Simulation summary

A (11-20)-oriented surface of CoAlO3 (#148) (7.2 Å film) was studied in PBEsol, where its mean NN distance equals 1.837 Å, its vertical distance between the film's topmost and bottommost nuclei equals 6.636 Å and its minimum nearest-neighbour distance equals 1.780 Å.
A (001)-oriented surface of epsilon-FeSi-type nickel monosilicide (6.8 Å film) was studied in PBE, where its mean NN distance equals 2.324 Å, its vertical distance between the film's topmost and bottommost nuclei equals 5.358 Å and its minimum nearest-neighbour distance equals 2.292 Å.
Within LDA, AgAl (R-3m) is found to have a DOS within ~0.4 eV of EF of 0.330 states/eV per atom.
Within PBEsol, a neutral S monovacancy (site 5 of 8) in a sheet of BiIr2NbS8 (36-atom cell, from the pure elements) is found to have a formation enthalpy of 0.92 eV.
Within MACE-MPA-0 (machine-learned potential), O on the N site (site 3 of 4) in alpha-germanium nitride (1 in 16) is found to have an energy of substitution of -1.89 eV.
Within LDA, a (11-20)-oriented surface of Co2PBr (#187) (8.0 Å film) (remark: doubtful: it includes the strain energy of another functional's geometry) is found to have a γ_surf of 1.32 J/m².
Within PBEsol, In substituting for Al in GaAlO3 (P-1) (1 in 6) is found to have a cell parameter a of 3.014 Å, a lattice constant b of 5.778 Å, a cell length c of 6.267 Å, a mean distance between the dopant and its 6 nearest neighbours of 2.144 Å and a relative change in volume per atom of 3.842 %.
A (110)-oriented surface of lithium zinc nitride (LiZnN) (#216) (10.4 Å film) was studied in PBE, where its electron affinity (EA) equals 3.20 eV.
Within r2SCAN, W3MoSi8 (Cmmm) is found to have a DOS within ~0.4 eV of EF of 0.095 states/eV per atom.
Within PBEsol, a neutral Hf vacancy in TiHfCN (P4/mmm) (under -1% of biaxial strain in the (001) plane (on the ordered crystal's own axes), 32-atom cell, from the pure elements) is found to have a formation enthalpy of 5.44 eV.
Within r2SCAN+rVV10, a neutral Co vacancy in Co2NiSi6 (C2/m) (36-atom cell) is found to have a DOS within ~0.4 eV of EF of 0.201 states/eV per atom.
Within PET-OMat-S (machine-learned potential), RuCo3Ni2 (#47) is found to have a V/N of 11.4 Å3/atom.
A sheet of Zr4SeS7 was studied in PBEsol, where its electron affinity (EA) equals 5.42 eV.
Within PBEsol, Pb substituting for Pt in L12 Fe3Pt (Pm-3m) (1 in 8) (remark: doubtful) is found to have an energy of substitution of 1.88 eV.
In experiments on SiS2 (Ibam), the formation enthalpy is -250.6 kJ/mol (298 K). tetragonal silicon disulfide was studied in r2SCAN, where its enthalpy of formation equals -0.77 eV/atom.
Within r2SCAN, a (110)-oriented surface of lithium nitride hydride (Li4NH) (#88) (8.5 Å film) is found to have a VBM depth below vacuum of 3.55 eV.